First-principles data

Crystal  Space group  Functional  Calculated band gap [eV]  observed
K3AuS3  P4_2/mnm, No. 136  HSE06  2.33  -
dicalcium stannate  Pbam, No. 55  HSE06  4.55  band gap 5.05 eV
Sr2ScO3Cl  P4/nmm  r2SCAN+rVV10  4.60  -
magnesium indium selenide  I-4, No. 82  DD-RSH-CAM with spin-orbit coupling  2.66  -
CsGaS2-mC16  C2/c, No. 15  r2SCAN+rVV10  3.75  -
YCuOSe  P4/nmm, No. 129  HSE06+D3  2.66  optical gap 2.58 eV (polycrystal, bulk)
kyawthuite (bismuth antimonate)  C2/c, No. 15  DD-RSH-CAM with spin-orbit coupling  4.86  -
CsHfF5  P1  r2SCAN  6.77  -
antimony sulphoiodide  C2/m, No. 12  r2SCAN+D4  1.72  SbSI (phase not stated): optical gap 1.95 eV (single crystal, light polarized perpendicular to spontaneous polarization, optical absorption)
BaI4  Cm  DD-RSH-CAM with spin-orbit coupling  2.97  -
LiPH2  Imm2, No. 44  r2SCAN+rVV10  2.74  -
Li2BeH4  I-4  r2SCAN  4.99  -